formula; space group; case; method; remark; result
CoSi2 (cobalt silicide); Fm-3m; brittle cleavage parallel to the (211) crystallographic plane, CaF2-type, interlayer spacing of 1.08 Å at the cleavage plane, mixed Co–Si termination on both faces; r²SCAN; -; "unrelaxed E_sep (opening δ = 0.15 Å) 0.149 J m⁻²; unrelaxed E_sep (opening δ = 0.3 Å) 0.505 J m⁻²; unrelaxed E_sep (opening δ = 0.45 Å) 0.959 J m⁻²; unrelaxed E_sep (opening δ = 0.51 Å) 1.151 J m⁻²; unrelaxed E_sep (opening δ = 0.6 Å) 1.438 J m⁻²; unrelaxed E_sep (opening δ = 0.8 Å) 2.042 J m⁻²"
MoSi2 (molybdenum silicide); I4/mmm; cleavage fracture on a (001) plane decorated with B_Si substitutional defects, C11b structure with 2.44 B atoms per nm² (equivalently 1 per 4 2D primitive cells), neutral cell, separation between planes 1.33 Å apart, both cleavage faces terminated by Si; r²SCAN; -; "unrelaxed E_sep (opening δ = 2.2 Å) 4.688 J m⁻²; unrelaxed cleavage energy at full separation 5.040 J m⁻²"
Fe-Al compound FeAl; Pm-3m; brittle cleavage parallel to the (211) crystallographic plane, interlayer spacing 1.16 Å at the cut, mixed Fe/Al termination on both faces; r²SCAN; a lower, probably false magnetic state was set aside; "unrelaxed E_sep (opening δ = 1.4 Å) 4.235 J m⁻²; unrelaxed E_sep (opening δ = 1.9 Å) 5.140 J m⁻²; unrelaxed E_sep (opening δ = 2.6 Å) 5.760 J m⁻²; unrelaxed E_sep (opening δ = 3.6 Å) 6.057 J m⁻²; unrelaxed cleavage energy at full separation 6.153 J m⁻²"
V-Al compound VAl3; I4/mmm; brittle cleavage parallel to the (100) crystallographic plane, D0₂₂ structure, separation between atomic planes 1.87 Å apart, both new surfaces V+Al-terminated; r²SCAN; r2SCAN probably overstates the clean faces' magnetism; "unrelaxed E_sep (opening δ = 0.15 Å) 0.112 J m⁻²; unrelaxed E_sep (opening δ = 0.3 Å) 0.401 J m⁻²; unrelaxed E_sep (opening δ = 0.45 Å) 0.800 J m⁻²; unrelaxed E_sep (opening δ = 0.49 Å) 0.915 J m⁻²; unrelaxed E_sep (opening δ = 0.6 Å) 1.230 J m⁻²; unrelaxed E_sep (opening δ = 0.8 Å) 1.739 J m⁻²"
AlN (aluminum nitride); P63mc; brittle cleavage parallel to the (0001) crystallographic plane, wz, cut across a 1.90 Å interplanar spacing, Al/N terminations on opposite sides; r²SCAN; -; "unrelaxed E_sep (opening δ = 0.15 Å) 0.251 J m⁻²; unrelaxed E_sep (opening δ = 0.3 Å) 0.819 J m⁻²; unrelaxed E_sep (opening δ = 0.45 Å) 1.533 J m⁻²; unrelaxed E_sep (opening δ = 0.6 Å) 2.296 J m⁻²; unrelaxed E_sep (opening δ = 0.8 Å) 3.304 J m⁻²; unrelaxed E_sep (opening δ = 1.05 Å) 4.468 J m⁻²"
TiB2 (titanium boride); P6/mmm; brittle cleavage parallel to the (0001) crystallographic plane, structure type: AlB2, bulk layer spacing at the cut: 1.61 Å, terminations of the two faces: Ti/B; r²SCAN; r2SCAN probably overstates the clean faces' magnetism; "unrelaxed E_sep (opening δ = 1.05 Å) 4.553 J m⁻²; unrelaxed E_sep (opening δ = 1.4 Å) 6.043 J m⁻²; unrelaxed E_sep (opening δ = 1.9 Å) 7.460 J m⁻²; unrelaxed E_sep (opening δ = 2.6 Å) 8.207 J m⁻²; unrelaxed E_sep (opening δ = 3.6 Å) 8.524 J m⁻²; unrelaxed cleavage energy at full separation 8.747 J m⁻²"
Mo; Im-3m; cleavage fracture on a (100) plane decorated with Pb_Mo substitutional defects, Pb areal density 2.52 nm⁻², i.e. 1 per 4 in-plane primitive cells, uncharged cell, interlayer spacing 1.58 Å at the cut; r²SCAN; r2SCAN probably overstates the clean faces' magnetism; "unrelaxed E_sep (opening δ = 0.25 Å) 0.378 J m⁻²; unrelaxed E_sep (opening δ = 0.45 Å) 0.972 J m⁻²; unrelaxed E_sep (opening δ = 0.65 Å) 1.657 J m⁻²; unrelaxed E_sep (opening δ = 0.9 Å) 2.503 J m⁻²; unrelaxed E_sep (opening δ = 1.4 Å) 3.892 J m⁻²; unrelaxed cleavage energy at full separation 6.093 J m⁻²"
TaN; P-6m2; cleavage through a sheet of Pt on Ta sites in the (10-10) plane, WC-type structure, 2.95 Pt per nm² or 1 per 4 primitive cells of the plane, neutral cell, cut between atomic planes 1.70 Å apart, with N outermost on one side and Ta on the other; r²SCAN; r2SCAN probably overstates the clean faces' magnetism; unrelaxed cleavage energy at full separation 4.624 J m⁻²